First-principles data

## 2H-molybdenum(IV) telluride in P6<sub>3</sub>/mmc, No. 194, Ti interstitial defect
HSE06 results
remark: a lower state may be missing; this method missed its lab check on levels
zero-phonon line energy E<sub>ZPL</sub> for capture of a hole by the defect with charge -1: 0.85 eV
lattice reorganization energy λ (h⁺ capture, initial q = -1): 0.47 eV
photoluminescence peak energy for radiative recombination of a valence-band hole with the defect in charge state -1: 0.39 eV
emission FWHM at 300 K for hole capture in charge state -1: 0.37 eV

## InAl<sub>3</sub>P<sub>4</sub> in P-43m, No. 215, substitutional vanadium impurity at the Al site, ordered alloy
DD-RSH-CAM results
remark: this method missed its lab check on levels
zero-phonon line energy E<sub>ZPL</sub> for capture of a hole by the defect with charge -1: 1.76 eV
lattice reorganization energy λ (h⁺ capture, initial q = -1): 0.24 eV
mean phonon energy of the q → q + 1 hole-capture transition with q = -1: 38 meV
Huang–Rhys factor (lower bound) for hole capture in the -1 charge state: 6.3
classical NMP hole-capture barrier (initial charge state -1): 2.39 eV
photoluminescence peak energy for radiative recombination of a valence-band hole with the defect in charge state -1: 1.52 eV

## InAl<sub>7</sub>N<sub>8</sub> in Cm, No. 8, substitutional vanadium impurity at the Al site, chemically ordered alloy, 4b site, 4 N neighbors, mean bond length 1.90 Å
r²SCAN with HSE06 band edges results
remark: this method missed its lab check on levels
zero-phonon line energy E<sub>ZPL</sub> for capture of a hole by the defect with charge 0: 2.48 eV
lattice reorganization energy λ (h⁺ capture, initial q = 0): 0.71 eV
mean phonon energy of the q → q + 1 hole-capture transition with q = 0: 83 meV
Huang–Rhys factor (lower bound) for hole capture in the 0 charge state: 8.6
classical NMP hole-capture barrier (initial charge state 0): 1.12 eV
emission FWHM at 300 K for hole capture in charge state 0: 0.59 eV

## AlSb in F-43m, Cu on Al's site
DD-RSH-CAM results
remark: may be too deep; this method missed its lab check on levels
no-phonon line energy for electron trapping by the defect in charge state -1: 1.13 eV
Franck-Condon shift d<sub>FC</sub> for capture of an electron by a center of charge -1: 0.12 eV
mean energy of the phonons coupled to electron capture by a center of charge -1: 32 meV
Huang–Rhys factor S (lower bound, electron capture, q = -1): 3.8
classical nonradiative multiphonon (NMP) barrier for electron capture in charge state -1: 2.13 eV
photoluminescence peak energy for radiative recombination of a conduction-band electron with the defect in charge state -1: 1.01 eV

## rhombohedral bismuth triselenide in R-3m, No. 166, substitutional vanadium impurity at the Bi site
HSE06 results
remark: this method missed its lab check on levels
zero-phonon line energy E<sub>ZPL</sub> for capture of a hole by the defect with charge -1: 0.55 eV
lattice reorganization energy λ (h⁺ capture, initial q = -1): 0.29 eV
mean phonon energy of the q → q + 1 hole-capture transition with q = -1: 18 meV
Huang–Rhys factor (lower bound) for hole capture in the -1 charge state: 16.3
classical NMP hole-capture barrier (initial charge state -1): 0.06 eV

## rhombohedral lanthanum aluminum oxide in R-3c, No. 167, substitutional Zr impurity at the La site
DD-RSH-CAM results
remark: this method missed its lab check on levels
zero-phonon line energy E<sub>ZPL</sub> for capture of a hole by the defect with charge 0: 5.06 eV
lattice reorganization energy λ (h⁺ capture, initial q = 0): 1.22 eV
mean phonon energy of the q → q + 1 hole-capture transition with q = 0: 63 meV
classical NMP hole-capture barrier (initial charge state 0): 3.03 eV
photoluminescence peak energy for radiative recombination of a valence-band hole with the defect in charge state 0: 3.85 eV
emission FWHM at 300 K for hole capture in charge state 0: 0.71 eV

## MgZn<sub>7</sub>Se<sub>8</sub> in F-43m, No. 216, substitutional Sn impurity at the Zn site, chemically ordered alloy, 4b site, 4 Se neighbors, mean bond length 2.47 Å
HSE06 results
no-phonon line energy for electron trapping by the defect in charge state +2: 1.29 eV
Franck-Condon shift d<sub>FC</sub> for capture of an electron by a center of charge +2: 0.49 eV
mean energy of the phonons coupled to electron capture by a center of charge +2: 23 meV
Huang–Rhys factor S (lower bound, electron capture, q = +2): 21.1
classical nonradiative multiphonon (NMP) barrier for electron capture in charge state +2: 0.32 eV
photoluminescence peak energy for radiative recombination of a conduction-band electron with the defect in charge state +2: 0.80 eV

## dicopper oxide in Pn-3m, No. 224, substitutional vanadium impurity at the Cu site
r²SCAN with HSE06 band edges results
remark: a charge may not be stable; this method missed its lab check on levels
zero-phonon line energy E<sub>ZPL</sub> for capture of a hole by the defect with charge 0: 1.33 eV
lattice reorganization energy λ (h⁺ capture, initial q = 0): 0.12 eV
mean phonon energy of the q → q + 1 hole-capture transition with q = 0: 47 meV
classical NMP hole-capture barrier (initial charge state 0): 3.17 eV
emission FWHM at 300 K for hole capture in charge state 0: 0.20 eV

## Ga7AlAs8 in F-43m, Ti on Al's site, an ordered alloy
HSE06 results
remark: this method missed its lab check on levels
no-phonon line energy for electron trapping by the defect in charge state +1: 1.15 eV
Franck-Condon shift d<sub>FC</sub> for capture of an electron by a center of charge +1: 0.14 eV
mean energy of the phonons coupled to electron capture by a center of charge +1: 28 meV
Huang–Rhys factor S (lower bound, electron capture, q = +1): 4.9
classical nonradiative multiphonon (NMP) barrier for electron capture in charge state +1: 1.90 eV
photoluminescence peak energy for radiative recombination of a conduction-band electron with the defect in charge state +1: 1.01 eV

## monoclinic arsenic(III) telluride, substitutional Ag impurity at the As site, Wyckoff position 4i, 6-fold coordinated by Te, average bond length 2.87 Å
r²SCAN+rVV10 with HSE06 band edges results
remark: this method missed its lab check on levels
zero-phonon line energy E<sub>ZPL</sub> for capture of a hole by the defect with charge -2: 0.42 eV

## orthorhombic lead zirconium oxide, Au interstitial defect
r²SCAN with HSE06 band edges results
remark: a lower state may be missing; the carriers may be the host's own
zero-phonon line energy E<sub>ZPL</sub> for capture of a hole by the defect with charge -1: 2.21 eV
lattice reorganization energy λ (h⁺ capture, initial q = -1): 0.77 eV
mean phonon energy of the q → q + 1 hole-capture transition with q = -1: 44 meV
Huang–Rhys factor (lower bound) for hole capture in the -1 charge state: 17.7
classical NMP hole-capture barrier (initial charge state -1): 0.67 eV
emission FWHM at 300 K for hole capture in charge state -1: 0.52 eV

## Mg<sub>3</sub>CdTe<sub>4</sub> in P-43m, No. 215, substitutional Pd impurity at the Mg site, ordered alloy
r²SCAN+rVV10 with HSE06 band edges results
zero-phonon line energy E<sub>ZPL</sub> for capture of a hole by the defect with charge -1: 1.44 eV
lattice reorganization energy λ (h⁺ capture, initial q = -1): 0.24 eV
mean phonon energy of the q → q + 1 hole-capture transition with q = -1: 18 meV
Huang–Rhys factor (lower bound) for hole capture in the -1 charge state: 13.2
classical NMP hole-capture barrier (initial charge state -1): 1.47 eV
emission FWHM at 300 K for hole capture in charge state -1: 0.27 eV

## B4C in Cm, interstitial Pd
r²SCAN with HSE06 band edges results
remark: a lower state may be missing
no-phonon line energy for electron trapping by the defect in charge state +1: 2.95 eV
Franck-Condon shift d<sub>FC</sub> for capture of an electron by a center of charge +1: 0.24 eV
mean energy of the phonons coupled to electron capture by a center of charge +1: 70 meV
Huang–Rhys factor S (lower bound, electron capture, q = +1): 3.5
classical nonradiative multiphonon (NMP) barrier for electron capture in charge state +1: 7.53 eV
luminescence band width at 300 K for capture of an electron by the defect with charge +1: 0.33 eV

## YAl3N4 in Cm, vanadium (V, which isn't a vacancy) on Y's site, an ordered alloy
r²SCAN with HSE06 band edges results
remark: this method missed its lab check on levels
no-phonon line energy for electron trapping by the defect in charge state +2: 2.03 eV
Franck-Condon shift d<sub>FC</sub> for capture of an electron by a center of charge +2: 0.58 eV
mean energy of the phonons coupled to electron capture by a center of charge +2: 93 meV
Huang–Rhys factor S (lower bound, electron capture, q = +2): 6.2
classical nonradiative multiphonon (NMP) barrier for electron capture in charge state +2: 0.92 eV
luminescence band width at 300 K for capture of an electron by the defect with charge +2: 0.56 eV

## hafnium zirconate in Cmmm, No. 65, substitutional Co impurity at the Hf site
r²SCAN with HSE06 band edges results
remark: this method missed its lab check on levels
no-phonon line energy for electron trapping by the defect in charge state -1: 3.22 eV
Franck-Condon shift d<sub>FC</sub> for capture of an electron by a center of charge -1: 0.81 eV
mean energy of the phonons coupled to electron capture by a center of charge -1: 74 meV
Huang–Rhys factor S (lower bound, electron capture, q = -1): 11.0
classical nonradiative multiphonon (NMP) barrier for electron capture in charge state -1: 1.79 eV
luminescence band width at 300 K for capture of an electron by the defect with charge -1: 0.61 eV

## 2H-molybdenum(IV) selenide, substitutional Co impurity at the Mo site
r²SCAN+rVV10 with HSE06 band edges results
remark: this method missed its lab check on levels
zero-phonon line energy E<sub>ZPL</sub> for capture of a hole by the defect with charge -2: 1.07 eV
lattice reorganization energy λ (h⁺ capture, initial q = -2): 0.10 eV
mean phonon energy of the q → q + 1 hole-capture transition with q = -2: 25 meV
Huang–Rhys factor (lower bound) for hole capture in the -2 charge state: 3.9
classical NMP hole-capture barrier (initial charge state -2): 2.51 eV
emission FWHM at 300 K for hole capture in charge state -2: 0.17 eV

## rhombohedral yttrium oxide fluoride, substitutional Pd impurity at the Y site
HSE06 results
zero-phonon line energy E<sub>ZPL</sub> for capture of a hole by the defect with charge -2: 4.05 eV
lattice reorganization energy λ (h⁺ capture, initial q = -2): 1.68 eV
mean phonon energy of the q → q + 1 hole-capture transition with q = -2: 55 meV
Huang–Rhys factor (lower bound) for hole capture in the -2 charge state: 30.3
classical NMP hole-capture barrier (initial charge state -2): 0.84 eV
photoluminescence peak energy for radiative recombination of a valence-band hole with the defect in charge state -2: 2.37 eV

## MgZn<sub>3</sub>Se<sub>4</sub> in P-43m, No. 215, substitutional Fe impurity at the Zn site, ordered alloy
HSE06 results
remark: this method missed its lab check on levels
no-phonon line energy for electron trapping by the defect in charge state +1: 2.21 eV
Franck-Condon shift d<sub>FC</sub> for capture of an electron by a center of charge +1: 0.30 eV
mean energy of the phonons coupled to electron capture by a center of charge +1: 28 meV
Huang–Rhys factor S (lower bound, electron capture, q = +1): 10.9
classical nonradiative multiphonon (NMP) barrier for electron capture in charge state +1: 3.02 eV
photoluminescence peak energy for radiative recombination of a conduction-band electron with the defect in charge state +1: 1.91 eV

## dysprosium(III) oxide in Ia-3, No. 206, substitutional Br impurity at the O site
HSE06 results
remark: a lower state may be missing; this method missed its lab check on levels
zero-phonon line energy E<sub>ZPL</sub> for capture of a hole by the defect with charge 0: 4.74 eV
lattice reorganization energy λ (h⁺ capture, initial q = 0): 1.05 eV
mean phonon energy of the q → q + 1 hole-capture transition with q = 0: 49 meV
Huang–Rhys factor (lower bound) for hole capture in the 0 charge state: 21.6
classical NMP hole-capture barrier (initial charge state 0): 3.21 eV
photoluminescence peak energy for radiative recombination of a valence-band hole with the defect in charge state 0: 3.68 eV

## Al<sub>2</sub>SbAs in P-4m2, No. 115, substitutional O impurity at the Sb site, ordered alloy
r²SCAN+rVV10 with HSE06 band edges results
remark: this method missed its lab check on levels
no-phonon line energy for electron trapping by the defect in charge state +1: 0.68 eV
Franck-Condon shift d<sub>FC</sub> for capture of an electron by a center of charge +1: 0.55 eV
mean energy of the phonons coupled to electron capture by a center of charge +1: 16 meV
Huang–Rhys factor S (lower bound, electron capture, q = +1): 33.8
classical nonradiative multiphonon (NMP) barrier for electron capture in charge state +1: 0.01 eV

## ScAl<sub>7</sub>N<sub>8</sub> in Cm, No. 8, Ar interstitial defect, ordered alloy
DD-RSH-CAM results
remark: the carriers may be the host's own; a lower state may be missing; a charge may not be stable; not converged with the cell's size; this method missed its lab check on levels
no-phonon line energy for electron trapping by the defect in charge state +1: 3.64 eV
Franck-Condon shift d<sub>FC</sub> for capture of an electron by a center of charge +1: 1.15 eV
mean energy of the phonons coupled to electron capture by a center of charge +1: 76 meV
Huang–Rhys factor S (lower bound, electron capture, q = +1): 15.2
classical nonradiative multiphonon (NMP) barrier for electron capture in charge state +1: 1.36 eV
photoluminescence peak energy for radiative recombination of a conduction-band electron with the defect in charge state +1: 2.49 eV

## trigonal tellurium, Fe interstitial defect
HSE06 results
remark: an unsure finite-size correction; a lower state may be missing; a charge may not be stable; this method missed its lab check on levels
no-phonon line energy for electron trapping by the defect in charge state +2: 0.34 eV
Franck-Condon shift d<sub>FC</sub> for capture of an electron by a center of charge +2: 0.20 eV
mean energy of the phonons coupled to electron capture by a center of charge +2: 8 meV
Huang–Rhys factor S (lower bound, electron capture, q = +2): 25.6
classical nonradiative multiphonon (NMP) barrier for electron capture in charge state +2: 0.02 eV

## Al<sub>4</sub>Sb<sub>3</sub>As in P-43m, No. 215, substitutional I impurity at the As site, ordered alloy
DD-RSH-CAM results
remark: a charge may not be stable
zero-phonon line energy E<sub>ZPL</sub> for capture of a hole by the defect with charge +1: 1.17 eV
lattice reorganization energy λ (h⁺ capture, initial q = +1): 0.56 eV
mean phonon energy of the q → q + 1 hole-capture transition with q = +1: 13 meV
Huang–Rhys factor (lower bound) for hole capture in the +1 charge state: 43.5
classical NMP hole-capture barrier (initial charge state +1): 0.16 eV
photoluminescence peak energy for radiative recombination of a valence-band hole with the defect in charge state +1: 0.61 eV

## GaAlSb2 in P-4m2, Ti on Ga's site, an ordered alloy
DD-RSH-CAM results
remark: this method missed its lab check on levels
zero-phonon line energy E<sub>ZPL</sub> for capture of a hole by the defect with charge -1: 0.59 eV
lattice reorganization energy λ (h⁺ capture, initial q = -1): 0.09 eV
photoluminescence peak energy for radiative recombination of a valence-band hole with the defect in charge state -1: 0.51 eV
emission FWHM at 300 K for hole capture in charge state -1: 0.16 eV

## cubic strontium titanium oxide, substitutional Rh impurity at the Ti site
r²SCAN with HSE06 band edges results
no-phonon line energy for electron trapping by the defect in charge state 0: 1.89 eV
Franck-Condon shift d<sub>FC</sub> for capture of an electron by a center of charge 0: 0.64 eV
mean energy of the phonons coupled to electron capture by a center of charge 0: 83 meV
Huang–Rhys factor S (lower bound, electron capture, q = 0): 7.7
classical nonradiative multiphonon (NMP) barrier for electron capture in charge state 0: 0.60 eV
luminescence band width at 300 K for capture of an electron by the defect with charge 0: 0.57 eV

## zincblende zinc(II) sulfide in F-43m, No. 216, substitutional Ir impurity at the Zn site
r²SCAN with HSE06 band edges results
no-phonon line energy for electron trapping by the defect in charge state +1: 2.30 eV
Franck-Condon shift d<sub>FC</sub> for capture of an electron by a center of charge +1: 0.30 eV
mean energy of the phonons coupled to electron capture by a center of charge +1: 32 meV
Huang–Rhys factor S (lower bound, electron capture, q = +1): 9.2
classical nonradiative multiphonon (NMP) barrier for electron capture in charge state +1: 3.36 eV
luminescence band width at 300 K for capture of an electron by the defect with charge +1: 0.31 eV

## Ga<sub>3</sub>AlP<sub>4</sub> in P-43m, No. 215, substitutional W impurity at the Al site, ordered alloy
r²SCAN with HSE06 band edges results
zero-phonon line energy E<sub>ZPL</sub> for capture of a hole by the defect with charge 0: 1.18 eV
lattice reorganization energy λ (h⁺ capture, initial q = 0): 0.08 eV
emission FWHM at 300 K for hole capture in charge state 0: 0.15 eV

## silicon carbodiimide nitride in Aea2, No. 41, substitutional Sb impurity at the C site
HSE06 results
remark: this method missed its lab check on levels
no-phonon line energy for electron trapping by the defect in charge state 0: 3.82 eV
Franck-Condon shift d<sub>FC</sub> for capture of an electron by a center of charge 0: 0.70 eV
mean energy of the phonons coupled to electron capture by a center of charge 0: 93 meV
Huang–Rhys factor S (lower bound, electron capture, q = 0): 7.5
classical nonradiative multiphonon (NMP) barrier for electron capture in charge state 0: 3.51 eV
photoluminescence peak energy for radiative recombination of a conduction-band electron with the defect in charge state 0: 3.12 eV

## YAG (Y3Al5O12) in Ia-3d, Ce on Y's site
r²SCAN with HSE06 band edges results
remark: not checked against measurements
zero-phonon line energy E<sub>ZPL</sub> for capture of a hole by the defect with charge 0: 3.46 eV
lattice reorganization energy λ (h⁺ capture, initial q = 0): 0.85 eV
mean phonon energy of the q → q + 1 hole-capture transition with q = 0: 72 meV
Huang–Rhys factor (lower bound) for hole capture in the 0 charge state: 11.7
classical NMP hole-capture barrier (initial charge state 0): 2.02 eV
emission FWHM at 300 K for hole capture in charge state 0: 0.62 eV

## GaAl<sub>7</sub>N<sub>8</sub> in Cm, No. 8, substitutional Au impurity at the Al site, ordered compound, not a random alloy, Wyckoff site 2a, 4 × N at d<sub>avg</sub> = 1.90 Å
HSE06 results
zero-phonon line energy E<sub>ZPL</sub> for capture of a hole by the defect with charge -2: 2.72 eV
lattice reorganization energy λ (h⁺ capture, initial q = -2): 0.58 eV
mean phonon energy of the q → q + 1 hole-capture transition with q = -2: 72 meV
classical NMP hole-capture barrier (initial charge state -2): 1.97 eV
photoluminescence peak energy for radiative recombination of a valence-band hole with the defect in charge state -2: 2.14 eV
emission FWHM at 300 K for hole capture in charge state -2: 0.51 eV

## InAlP<sub>2</sub> in P-4m2, No. 115, substitutional Nb impurity at the In site
r²SCAN with HSE06 band edges results
no-phonon line energy for electron trapping by the defect in charge state +1: 1.32 eV
Franck-Condon shift d<sub>FC</sub> for capture of an electron by a center of charge +1: 0.14 eV
mean energy of the phonons coupled to electron capture by a center of charge +1: 36 meV
Huang–Rhys factor S (lower bound, electron capture, q = +1): 4.0
classical nonradiative multiphonon (NMP) barrier for electron capture in charge state +1: 2.46 eV
luminescence band width at 300 K for capture of an electron by the defect with charge +1: 0.22 eV

## zincblende gallium monophosphide, substitutional Sr impurity at the Ga site
DD-RSH-CAM results
remark: this method missed its lab check on levels
no-phonon line energy for electron trapping by the defect in charge state 0: 1.50 eV
Franck-Condon shift d<sub>FC</sub> for capture of an electron by a center of charge 0: 0.37 eV
mean energy of the phonons coupled to electron capture by a center of charge 0: 27 meV
classical nonradiative multiphonon (NMP) barrier for electron capture in charge state 0: 0.86 eV
photoluminescence peak energy for radiative recombination of a conduction-band electron with the defect in charge state 0: 1.13 eV
luminescence band width at 300 K for capture of an electron by the defect with charge 0: 0.34 eV